When Cmcm LaRh(010) on F-43m BN(100) is calculated with r2SCAN+rVV10 (remark: this method failed a lab check: work of separation), the work of separation is 2.97 J m⁻².
We ran r2SCAN+rVV10 with HSE06 band edges on CuPN$_2$(110) [I$\bar{4}$2d] with a Cu$_2$CdSiS$_4$(010) [Pmn2$_1$] overlayer and found that its valence band offset ΔE$_v$ (positive if lower in CuPN$_2$) is 0.0570 eV and its conduction band offset ΔE$_c$ (positive if lower in CuPN$_2$) is -0.874 eV.
When Sc3MgIn4 [I4/mmm] is calculated with r²SCAN, the first-stage gravimetric Al uptake capacity is 8.7 %.
We ran r2SCAN+rVV10 on BeSe(110) [F$\bar{4}$3m] on top of SrCu$_2$O$_2$(100) [I4$_1$/amd] and found that its work of separation is 0.402 J m⁻², its shortest nearest-neighbor distance across the interface is 2.34 Å and its interfacial dipole shift is -0.337 eV.
We ran r2SCAN+rVV10 on MoN(10$\bar{1}$0) [P6$_3$mc] on top of ZnGa$_2$O$_4$(100) [Fd$\bar{3}$m] and found that its shortest nearest-neighbor distance across the interface is 1.98 Å and its interfacial dipole shift is -0.854 eV.
When a bilayer with MoS$_2$ on top of SiH is calculated with r2SCAN+rVV10 with HSE06 band edges (remark: this method failed a lab check: barrier for holes), the valence band offset ΔE$_v$ (positive if lower in MoS$_2$) is 0.701 eV.
We ran r2SCAN+rVV10 on BaO(100) [Fm$\bar{3}$m] on top of SrSe(100) [Fm$\bar{3}$m] and found that its work of separation is 0.415 J m⁻², its shortest nearest-neighbor distance across the interface is 2.54 Å and its interfacial dipole shift is -1.35 eV.
We ran r2SCAN+rVV10 on Pm-3m YbIn(110) on Fm-3m CoSi2(110), fit 2 and found that its work of separation is 2.53 J m⁻², its shortest nearest-neighbor distance across the interface is 2.66 Å and its work function difference (YbIn minus CoSi$_2$) is -1.34 eV.